Simulation summary

compound & space group & case & theory & remark & substitution energy [eV] \\
\hline
TaW3 & No. 123 & substitutional Mo on the W site (next to 8 W), substituted fraction x = 1/24 & GGA-PBEsol & - & 0.0 \\
In5Al2NP6 & No. 1 & substitutional Si on the P site (site 3 of 6), substituted fraction x = 1/12 & GGA-PBEsol & - & 2.2 \\
Sr2InSbO6 & No. 14 & substitutional Cl on the O site (site 3 of 3), substituted fraction x = 1/24 & LDA & doubtful: it includes the strain energy of another functional's geometry & 3.6 \\
KAuC2 & No. 123 & substitutional Hg on the Au site, substituted fraction x = 1/8 & mBEEF & doubtful: it includes the strain energy of another functional's geometry & 1.8 \\
Zr3O & No. 167 & substitutional Pb on the Zr site, substituted fraction x = 1/24 & GGA-PBEsol & - & 1.2 \\
Mn3SnC & No. 221 & substitutional Ge on the C site, substituted fraction x = 1/8 & LDA & doubtful: it includes the strain energy of another functional's geometry & 3.6 \\
MoRh6Sn & No. 123 & substitutional Bi on the Sn site, substituted fraction x = 1/4 & PET-OMat-S (machine-learned potential) & - & 1.3 \\
TiTaNiAu & No. 99 & substitutional Co on the Ni site, substituted fraction x = 1/8 & HSE06 & doubtful: it includes the strain energy of another functional's geometry & 1.0 \\
Sr2MgRh4As3 & No. 21 & substitutional Ru on the Rh site (site 2 of 3), substituted fraction x = 1/12 & r2SCAN+SOC & doubtful: it includes the strain energy of another functional's geometry & 0.4 \\
ZnIn2SiO6 & No. 148 & substitutional Fe on the Si site, substituted fraction x = 1/4 & SCAN & doubtful: it includes the strain energy of another functional's geometry & 4.7 \\
SnS2 & R-3m & Ti substituting for Sn (site 1 of 2), 1 in 12 & HSE06 & doubtful: it includes the strain energy of another functional's geometry & -2.4 \\
omega-phase Ti & - & substitutional Rh (11-fold site), substituted fraction x = 1/36 & HSE06 & - & -1.3 \\